Relaxed structures from a DFT study of In on Sn's site next to interstitial H in SnO2 (P42/mnm)

They can include metastable forms, forms that only their symmetry keeps from distorting, and reference structures, such as a clean host or a free molecule. Many lattices were held, and may come from another functional. Learned potentials proposed many of the starting structures, and made any amorphous part.

A supercell with the defect (1 H, 1 In, 80 O and 39 Sn atoms, charge +1, net moment 1 μB), relaxed in HSE06:
121
Lattice="9.5191 -4.7596 -6.4013 -4.7596 -9.5191 6.4013 -9.5191 4.7596 -6.4013" pbc="T T T"
O 0.966 -0.978 -11.073
O 1.497 -3.339 -9.581
O -1.468 -1.415 -9.616
O -3.295 1.441 -9.614
Sn 0.064 -0.058 -9.536
O -3.857 -5.68 -7.997
O -0.9 -3.812 -8.005
O 3.875 -3.845 -7.993
Sn -2.369 -2.379 -8.003
Sn 2.414 -2.402 -7.994
O -3.829 -0.935 -8.001
O 0.952 -0.948 -7.955
O -5.655 0.909 -7.999
O -3.301 -8.013 -6.39
O -1.453 -6.172 -6.402
O 3.297 -6.225 -6.399
Sn -4.763 -4.751 -6.4
Sn 4.77 -4.796 -6.403
Sn 0.017 -4.742 -6.401
O -3.29 -3.314 -6.395
O 1.502 -3.33 -6.401
O 6.243 -3.321 -6.407
O -6.214 -1.459 -6.399
O -1.458 -1.448 -6.402
Sn -4.741 -0.019 -6.399
O -3.285 1.443 -6.4
O -8.062 1.475 -6.4
In -9.353 4.583 -6.395
O 0.959 -0.954 -4.861
O -0.915 -8.592 -4.812
O 3.823 -8.598 -4.792
H -4.921 -7.667 -4.799
Sn 7.142 -7.151 -4.808
Sn -7.267 -7.066 -4.798
Sn -2.327 -7.115 -4.808
Sn 2.367 -7.144 -4.799
O -3.904 -5.752 -4.796
O 0.912 -5.692 -4.802
O 5.688 -5.697 -4.8
O -5.688 -3.835 -4.806
O -0.899 -3.812 -4.797
O 3.882 -3.842 -4.808
Sn -7.146 -2.372 -4.8
Sn -2.37 -2.379 -4.8
Sn 2.424 -2.404 -4.811
O -8.6 -0.918 -4.8
O -3.824 -0.929 -4.794
O -5.654 0.91 -4.8
Sn -7.108 2.347 -4.782
O -5.565 -8.401 -4.747
Sn 0.08 -0.078 -3.281
O -1.426 -10.993 -3.185
Sn -0.021 -9.497 -3.209
Sn 4.753 -9.503 -3.193
O -3.303 -8.051 -3.214
O 1.446 -8.058 -3.195
O 6.226 -8.06 -3.197
O -6.262 -6.193 -3.215
O -1.465 -6.189 -3.2
O 3.298 -6.222 -3.201
Sn 0.017 -4.752 -3.201
Sn 4.765 -4.787 -3.201
Sn -9.546 -4.73 -3.184
Sn -4.779 -4.747 -3.201
O -8.073 -3.298 -3.202
O -3.291 -3.316 -3.208
O 1.501 -3.333 -3.22
O -6.218 -1.462 -3.198
O -10.994 -1.444 -3.191
O -1.462 -1.428 -3.185
Sn -9.512 -0.001 -3.196
Sn -4.752 -0.02 -3.196
O -3.29 1.452 -3.175
O 0.976 -0.972 -1.724
Sn 2.279 -11.796 -1.596
O 0.874 -10.378 -1.581
O -5.664 -8.594 -1.611
O -0.958 -8.564 -1.616
O 3.821 -8.597 -1.592
Sn -7.138 -7.142 -1.602
Sn -2.403 -7.108 -1.602
Sn 2.371 -7.132 -1.596
O -8.607 -5.692 -1.606
O -3.869 -5.68 -1.606
O 0.923 -5.675 -1.596
O -10.452 -3.831 -1.583
O -5.694 -3.834 -1.601
O -0.906 -3.827 -1.604
Sn -11.898 -2.362 -1.584
Sn -7.151 -2.381 -1.598
Sn -2.382 -2.402 -1.592
Sn 2.416 -2.41 -1.614
O -8.606 -0.931 -1.597
O -3.83 -0.941 -1.603
O -1.434 -10.977 -0.002
O 3.279 -10.981 0.004
Sn -4.761 -9.508 -0.005
Sn -0.07 -9.443 0.004
O -3.312 -8.045 0.003
O 1.434 -8.043 0.005
O -10.993 -6.211 0.005
O -6.221 -6.226 0.004
O -1.473 -6.197 0.003
Sn -9.511 -4.778 0.001
Sn -4.781 -4.754 0.003
Sn 0.002 -4.753 0.003
O -8.064 -3.315 0.001
O -3.31 -3.326 0.002
O -1.505 -1.447 -0.004
O 0.865 -10.385 1.587
O -5.666 -8.61 1.607
O -0.968 -8.567 1.623
Sn -7.133 -7.15 1.608
Sn -2.408 -7.106 1.608
O -8.597 -5.693 1.612
O -3.865 -5.675 1.61
O -0.91 -3.828 1.608
O -1.427 -10.991 3.187
O -3.344 -8.044 3.223
O -6.226 -6.218 3.223
O -5.701 -8.565 4.744
